orthorhombic ordered Hf0.5Zr0.25Ti0.25O2 (Pmm2, No. 25)
functional: GGA-PBEsol
energy of formation: -3.34 eV per atom

ZrV2Se4 (Cm)
functional: r²SCAN
lattice constant a: 13.64 Å
lattice constant b: 3.772 Å
lattice constant c: 6.488 Å
density: 5.684 g/cm³
mean distance to the nearest neighbour: 2.612 Å
β of the conventional cell: 117.0 °

trigonal V4Mo3Ru2 (P-3m1, No. 164), at a pressure of 8 GPa
functional: r²SCAN
volume: 13.6 Å³ per atom

monoclinic ordered Sn0.4Ge0.6S0.2Te0.8 (C2/m, No. 12)
functional: r²SCAN
energy of formation: -0.10 eV per atom

orthorhombic Sc4P2SbAsO16 (Immm, No. 71)
functional: HSE
calculated smallest direct gap: 2.747 eV
median energy of the optical transitions: 10.74 eV

CaLaFe4Si4 (P4/mmm), on the lattice of CaLaFe4Ge4
functional: r²SCAN
elastic constant C33: 56.07 GPa
elastic constant C44: 44.31 GPa
Poisson's ratio (Hill average): 0.133
longitudinal speed of sound in a polycrystal: 4.892 km/s
transverse speed of sound in a polycrystal: 3.184 km/s
elastic Debye temperature: 398.0 K

rhombohedral AlNiO3 (R3c, No. 161), fixed TiNiO3 cell
functional: MACE-MPA-0 (machine-learned potential)
shear modulus (Hill average): 41.17 GPa
Young's modulus (Hill average): 109.4 GPa
elastic constant C11: 191.0 GPa
elastic constant C12: 103.5 GPa
elastic constant C13: 39.39 GPa
elastic constant C33: 213.5 GPa

Pb2VMo2Se10 (P-3m1)
functional: r2SCAN+rVV10
net moment: 0.08 μB per atom

tetragonal Mg4NiSTe4 (I-4, No. 82)
functional: mBEEF
net moment: 0.20 μB per atom

TaPdTe4 (Cm), +1% biaxial strain in the (100) plane
functional: rev-vdW-DF2
density of states within about 0.2 eV of the Fermi level: 0.539 states/eV per atom
energy relative to the unstrained cell: 1.503 meV/atom
mean in-plane stress, positive in tension: 0.950 GPa

tetragonal TaMo6 (I4/mmm, No. 139)
functional: EAM (force field)
volume: 15.9 Å³ per atom

hexagonal Mo3Se2Te4 (P-6m2, No. 187)
functional: rVV10
calculated smallest direct gap: 0.364 eV